Q: What does DFT-r2SCAN give for the (100) surface of TaNb2C3 (P4/nmm) (9.4 Å film)?
A: The DOS within ~0.2 eV of EF is 0.319 states/eV per atom.

Q: What does HISS give for Ca3PdGa3Ge2 (P-62m)?
A: The DOS within ~0.2 eV of EF is 0.250 states/eV per atom.

Task: estimate the DFT-PBEsol result for BaPdP (I41md).
Answer: DOS within ~0.2 eV of EF 0.586 states/eV per atom

Task: estimate the DFT-PBEsol result for the (110) surface of RuCuZn2 (Fm-3m) (slab thickness = 6.2 Å) (remark: doubtful: the average over energy may be far from the value at the Fermi level itself, and can even change the other way).
Answer: DOS within ~0.2 eV of EF 0.731 states/eV per atom

Task: estimate the r2SCAN+SOC result for the (11-20) surface of CaYCu2Ge2 (P-3m1) (slab thickness = 4.2 Å).
Answer: DOS within ~0.2 eV of EF 0.530 states/eV per atom

Task: estimate the DFT-HSE06 result for the (10-11) surface of AlB2-type YB2 (P6/mmm) (6.8 Å film).
Answer: DOS within ~0.2 eV of EF 0.304 states/eV per atom

Task: estimate the DFT-PBEsol result for the (0001) surface of Ti2Pd2Sn (R-3m) (slab thickness = 14.2 Å).
Answer: DOS within ~0.2 eV of EF 0.995 states/eV per atom, spin polarisation in the vicinity of the Fermi level 6.64 % and maximum site-projected spin moment 0.279 μ_B

Task: estimate the DFT-r2SCAN result for YCuSi3 (P2/m).
Answer: DOS within ~0.2 eV of EF 0.183 states/eV per atom

Task: estimate the HSE12s+SOC result for a (010) film of TiMo3 (about 9 Å thick ({110} on the underlying cubic axes), with Al for the outermost Ti).
Answer: DOS within ~0.2 eV of EF 0.483 states/eV per atom

Q: What does DFT-PBEsol give for the (100) surface of CrCu8 (I4/mmm) (slab thickness = 7.6 Å) (remark: doubtful)?
A: The DOS within ~0.2 eV of EF is 0.463 states/eV per atom and the spin polarisation in the vicinity of the Fermi level is -0.84 %.

Task: estimate the DFT-r2SCAN result for the (001) surface of Ta5NbMo6 (Immm) (slab thickness = 6.8 Å).
Answer: DOS within ~0.2 eV of EF 1.018 states/eV per atom

Task: estimate the DFT-PBEsol result for the (110) surface of TaPdZn2 (P4/mmm) (slab thickness = 4.1 Å) (remark: doubtful: the k-mesh, or the interpolation on it, may be too coarse).
Answer: DOS within ~0.2 eV of EF 0.727 states/eV per atom

Q: What does DFT-PBEsol give for the (001) surface of LaZnAl (C2/m) (slab thickness = 10.9 Å)?
A: The DOS within ~0.2 eV of EF is 0.616 states/eV per atom.

Task: estimate the DFT-r2SCAN result for a (110) film of La8Zn (about 8 Å thick ({100} on the underlying cubic axes)).
Answer: DOS within ~0.2 eV of EF 1.363 states/eV per atom

Task: estimate the vdW-DF3-opt1 result for the (110) surface of ordered Ta0.5Nb0.5W (P4/mmm) (slab thickness = 9.1 Å).
Answer: DOS within ~0.2 eV of EF 0.867 states/eV per atom

Q: What does DFT-HSE06 give for a slab model of the (110) surface of Y5PdTe4 (approximately 13 Å thick, indexed in the ordered unit cell, with Se on the outermost Te sites)?
A: The DOS within ~0.2 eV of EF is 0.618 states/eV per atom.

Q: What does DFT-PBEsol give for Pd3CuIn2 (P4/mmm)?
A: The DOS within ~0.2 eV of EF is 0.387 states/eV per atom.

Task: estimate the DFT-PBEsol result for the (010) surface of CsRbO2Cl (Cm) (slab thickness = 9.7 Å).
Answer: DOS within ~0.2 eV of EF 1.270 states/eV per atom

Task: estimate the r2SCAN+D3(BJ)-ATM+SOC result for SrMgPt2Si2 (P-3m1).
Answer: DOS within ~0.2 eV of EF 0.364 states/eV per atom

Q: What does HISS give for the (100) surface of V5Al3 (I4/mmm) (slab thickness = 7.3 Å)?
A: The DOS within ~0.2 eV of EF is 0.548 states/eV per atom.

Q: What does TM give for a slab model of the (110) surface of HfAgCuIn (thickness of about 14 Å, with substitution of the outermost Ag by Au)?
A: The DOS within ~0.2 eV of EF is 0.421 states/eV per atom.

Q: What does vdW-DF3-opt1 give for the (001) surface of La3Ag3In (P-1) (slab thickness = 14.6 Å)?
A: The DOS within ~0.2 eV of EF is 1.018 states/eV per atom.

Task: estimate the SOGGA result for the (10-10) surface of SrPd2Ga (P63/mmc) (slab thickness = 11.3 Å).
Answer: DOS within ~0.2 eV of EF 0.557 states/eV per atom

Q: What does HSEsol give for HfZrNbS6 (P312)?
A: The DOS within ~0.2 eV of EF is 0.389 states/eV per atom.